Simulation summary

Task: estimate the PBE result for IrPt7Ge2Si6 (Pm).
Answer: average Pt-site bond length (10 nearest neighbors) 2.711 Å

Task: estimate the PBE result for CoPt3Si4 (Pm).
Answer: average Pt-site bond length (10 nearest neighbors) 2.658 Å

Q: What does PBEsol give for IrPtNi2Si4 (Pm)?
A: The average Pt-site bond length (10 nearest neighbors) is 2.599 Å.

Q: What does PBE give for PtCu4Al5 (C2/m)?
A: The average Pt-site bond length (10 nearest neighbors) is 2.612 Å.